formula & space group & method & result \\
\hline
ZrPd9Au2 & P4/mmm & r²SCAN & Zr 4d orbital occupancy per atom 2.7; mean energy of the filled zirconium 4d states measured from the Fermi level -3.14 eV; Pd 4d orbital occupancy per atom 9.3; mean energy of the filled palladium 4d states measured from the Fermi level -2.51 eV; Au 5d orbital occupancy per atom 9.7; mean energy of the filled gold 5d states measured from the Fermi level -4.05 eV \\
Hf2TaNbGe2 & Immm & r²SCAN & Ge 4s orbital occupancy per atom 1.3; mean energy of the filled germanium 4s states measured from the Fermi level -9.40 eV; Ge 4p orbital occupancy per atom 3.1; mean energy of the filled germanium 4p states measured from the Fermi level -3.27 eV \\
GaGeNb & No. 63 & r²SCAN & Nb 4d orbital occupancy per atom 4.5; mean energy of the filled niobium 4d states measured from the Fermi level -2.73 eV; Ga 4s orbital occupancy per atom 1.0; mean energy of the filled gallium 4s states measured from the Fermi level -6.93 eV; Ga 4p orbital occupancy per atom 2.1; mean energy of the filled gallium 4p states measured from the Fermi level -3.92 eV \\
DySe$_{2}$ (dysprosium diselenide) & No. 129 & r²SCAN & Dy 5d orbital occupancy per atom 1.9; Se 4p orbital occupancy per atom 4.5; mean energy of the filled selenium 4p states measured from the Fermi level -3.51 eV \\